{"compound": "Sr3Fe2O7", "space_group": "I4/mmm", "system": "j: 1.0, double counting: following, bands: r2scan, kelvin: 600", "method": "r²SCAN+DMFT at 600 K with J = 1 eV, paramagnetic", "paramagnet's gap by DMFT [eV]": 0.0, "paramagnet's largest lasting local moment along one axis by DMFT [μB]": 3.83, "largest instantaneous local moment along one axis by DMFT [μB]": 3.982}
{"compound": "NbRh4In3", "space_group": "I4/mmm", "method": "r2SCAN", "energy of formation [eV/atom]": -0.53}
{"compound": "Fe5Si", "space_group": "P-3m1", "system": "(10-13) face", "method": "r2SCAN", "work function [eV]": 4.05}
{"compound": "MnS", "space_group": "P63/mmc", "method": "r2SCAN", "density [g/cm³]": 4.24, "energy above competing phases [meV/atom]": 30, "cohesive energy [eV/atom]": 4.18, "expt.": "MnS (Fm-3m): density = 4 g/cm³ (green form), cohesive energy = 773.7 kJ/mol (298 K)"}